Q: What does DFT (LDA) give for Cs2In2As2O in C2/m?
A: The calculated band gap is 0.8 eV.

Q: What does HSE06+D3(BJ) give for Cd2Sn3ZnO6 in Cm?
A: The calculated widest gap near the Fermi level is 0.745 eV and the calculated gap between filled and empty levels is 0.457 eV.

Q: What does PET-OMAD-S (machine-learned potential) give for neutral Si on the Ge site (site 4 of 4) in GeSiC in P1 (48-site supercell, all Δμ = 0 relative to the elemental phases)?
A: The formation energy is -0.5 eV.

Q: What does DFT (r2SCAN) give for neutral N in an interstitial position in YIrAsO in P4/nmm (32 atoms/cell)?
A: The largest shift of a host atom is 0.431 Å.

Task: estimate the MS1 result for a neutral Y vacancy defect in Y2Pt4Al3Ge in P-4m2 (30-site supercell, all Δμ = 0 relative to the elemental phases) (remark: doubtful: it includes the strain energy of another functional's geometry).
Answer: formation energy 4.4 eV

Q: What does DFT-PBEsol give for H replacing O (site 2 of 3) in calcium selenite in P2_1/c (1/24 substitution)?
A: The net spin moment of the cell is 1 μB and the largest spin moment on one atom is 0.212 μB.

Task: estimate the DFT-PBEsol result for a (001)-oriented film of Mo2Pd3 (~10 Å slab cut parallel to {100} of the cubic parent structure, with Ni occupying the outermost Pd sites).
Answer: mean distance to the nearest neighbour 2.557 Å, height between the outermost atoms 7.346 Å and distance from a replaced site to the nearest atom of the rest of the film 2.517 Å

Q: What does r2SCAN+SOC give for a neutral Ir vacancy in LaIrIn4 in Pmma (24-atom cell, from the pure elements) (remark: doubtful: it includes the strain energy of another functional's geometry)?
A: The formation energy is 1.4 eV.

Task: estimate the DFT (LDA) result for a (100) slab of TiMo8 in C2/m (film thickness 18.0 Å).
Answer: calculated band gap 0.0 eV

Task: estimate the PET-OMat-S (machine-learned potential) result for ZrNb5Mo10 in I41/amd (far pair).
Answer: interaction energy of the pair (negative for attraction) 0.033 eV

Task: estimate the DFT-PBEsol result for a (110) slab of TaPt8 in I4/mmm (film thickness 5.9 Å).
Answer: surface energy 2.0 J/m²

Task: estimate the DFT (r2SCAN) result for Ge replacing In in ZrPtPdIn in F-43m (1/8 substitution).
Answer: lattice constant a 6.580 Å, mean distance from the doped site to its 8 nearest neighbours 2.740 Å and change in volume per atom -0.561 %